Computed values

| Compound | System | Method | Remark | Result |
|---|---|---|---|---|
| P at the Σ11 (332)[1-10] symmetric tilt grain boundary in bcc Mo | 1 solute atom per 0.93 nm² | DFT (r2SCAN) | this method missed its lab check | min E_seg vs. substitutional solute in bulk Mo (E_seg < 0: segregation favored) -1.43 eV |
| Nb segregant at the Ti-terminated Mo(110)/TiN(111) coincidence interface | substitution at the most compressed Mo site, coverage one solute per 0.98 nm², 14 and 13 surface cells matched, relative rotation 0.8°, TiN strained 0.2% and -2.7% | DFT (r2SCAN) | not checked against measurements; an idealized interface, with no sites tried inside the TiN | dopant or impurity segregation energy, bulk Mo substitutional site as zero (negative if trapped) 0.08 eV |
| Re at the coincidence interface of Mo(110) with Ru(0001) | substituting on the most compressed Mo site, one solute atom per 1.05 nm², matched at 15:16 surface cells, rotated by 24.7°, Ru strained by 3% and 0.9% | DFT (r2SCAN) | not checked against measurements; an idealized interface, with no sites tried inside the Ru | dopant or impurity segregation energy, bulk Mo substitutional site as zero (negative if trapped) -0.11 eV |
| Si at the coincidence boundary between Mo (110) and Ti (0001) | substituting on the most compressed Mo site, one solute atom per 1.05 nm², matched at 15:14 surface cells, rotated by 0.4°, Ti strained by 1.4% and -0.6% | DFT (r2SCAN) | not checked against measurements; an idealized interface, with no sites tried inside the Ti; the partner has distorted | dopant or impurity segregation energy, bulk Mo substitutional site as zero (negative if trapped) 0.16 eV |
| Ti at the coincidence interface of Mo(110) with N-terminated WC-type TaN(0001) | one solute atom per 1.05 nm², matched at 15:14 surface cells, rotated by 0.4°, TaN strained by 1.4% and -0.7% | RPBE | not checked against measurements; an idealized interface, with no sites tried inside the TaN | min E_seg vs. substitutional solute in bulk Mo (E_seg < 0: segregation favored) -0.91 eV |
| P at the coincidence interface of Mo(110) with β-Si3N4(0001) | substituting on the most open Mo site, one solute atom per 1.05 nm², matched at 15:2 surface cells, rotated by 19.5°, Si3N4 strained by 3.6% and 1.5% | DFT (r2SCAN) | not checked against measurements; an idealized interface, with no sites tried inside the Si3N4 | dopant or impurity segregation energy, bulk Mo substitutional site as zero (negative if trapped) -1.64 eV |
| Cl at the coincidence interface of Mo(110) with Si-terminated 3C-SiC(111) | one solute atom per 0.84 nm², matched at 6:5 surface cells, rotated by 19.5°, SiC strained by 2.3% and 0.2% | DFT-PBEsol | not checked against measurements; an idealized interface, with no sites tried inside the SiC | min E_seg vs. substitutional solute in bulk Mo (E_seg < 0: segregation favored) -2.12 eV |